First-principles data

According to PBEsol on r2SCAN+rVV10 geometries, rutile TiO$_2$ with 1 Ti replaced by Al and 1 interstitial hydrogen in a supercell of 8 formula units (most stable structure found, P1 symmetry, (110) film epitaxially constrained to MoO$_2$, axes referred to ideal rutile with a ≤ b) (remark: not checked against measurements) has an avg. Al Born effective charge (BEC, aa component) of 3.38 e, an average Born effective charge of Al along the b axis of 3.36 e, an average Born effective charge of Al along the c axis of 3.86 e, an avg. Ti Born effective charge (BEC, aa component) of 5.07 e, an average Born effective charge of Ti along the b axis of 5.31 e and an average Born effective charge of Ti along the c axis of 6.84 e.

At the PBEsol on r2SCAN+rVV10 geometries level, rutile-phase TiO$_2$ containing 2 Al in place of Ti and 1 vacant O site per 8 formula units ((110) epilayer, +1% biaxial strain, most stable atomic arrangement identified, sp. gr. Cm, ideal rutile crystal axes chosen so that a ≤ b) (remark: not checked against measurements) shows an avg. Al Born effective charge (BEC, aa component) of 3.46 e, an average Born effective charge of Al along the b axis of 3.46 e, an average Born effective charge of Al along the c axis of 3.53 e, an avg. Ti Born effective charge (BEC, aa component) of 5.24 e, an average Born effective charge of Ti along the b axis of 5.24 e and an average Born effective charge of Ti along the c axis of 6.39 e.